Computed values

When Sc₄La₃BiO₁₂ (P1) (+1% biaxial strain in the (001) plane) is calculated with r2SCAN meta-GGA, the ε(0) is 47.7.
When MgCN₂ (R3̄m) (+2.25% shear strain between [11-20] and [1-100]) is calculated with r2SCAN meta-GGA, the mean nearest-neighbour distance is 1.463 angstrom, the shortest C–X distance (X in the first shell) is 1.223 angstrom and the maximum first-shell C–neighbour separation r_max is 1.223 angstrom.
We ran PET-OMAD-S (machine-learned potential) on MoTa₂VC₂ (Pm) (remark: without LO-TO splitting) and found that its highest optical phonon frequency at Γ is 735 cm⁻¹.
We ran r2SCANh on SrCa2As2 (P-3m1) (+2.4% biaxial strain in the (0001) plane, other dimensions held) and found that its calculated min. direct gap is 2.420 eV.
When Rb₂NbSeCl₅ (I4mm) (at 4 GPa) is calculated with HSEsol, the calculated min. direct gap is 2.246 eV.
We ran HSE06 hybrid DFT on PdAu₄Sn (C2/m) (+1.5% biaxial strain in the (010) plane) and found that its calculated E_gap is 0.00 eV.
When CsPbO6I (P312) is calculated with PBEsol+D3, the calculated E_gap is 1.58 eV.
When CsSn₂F₅ (I4/mmm) is calculated with r2SCAN meta-GGA, the frequency of the lowest Γ-point optical mode (negative values denote imaginary frequencies) is -166.8 cm⁻¹, the mean high-frequency relative permittivity is 3.425, the direction-averaged n(0) is 1.851 and the extraordinary minus ordinary refractive index is -0.126.